Simulation summary

DFT-r2SCAN run on Nb3MoO6 [R3], +0.5% biaxial strain in the (0001) plane finished: density of states N(E) averaged over approximately E_F ± 0.2 eV = 0.660 states/eV per atom, energy relative to the unstrained structure = 0.523 meV per atom, direction-averaged in-plane stress σ_ip (positive for tension) = 1.549 GPa
revPBE run on dhcp Al, +3% biaxial strain in the (0001) plane, other dimensions held (remark: without LO-TO splitting) finished: top zone-centre optical mode = 299 cm-1
rSCAN run on Fe2CoPd [P-6m2] (remark: doubtful: it includes the strain energy of another functional's geometry) finished: heat of formation = 0.08 eV per atom
SevenNet-0 (machine-learned potential) run on Tl3NbSe4 [I-43m], -2% biaxial strain in the (110) plane finished: volume per atom = 32.2 Å³/atom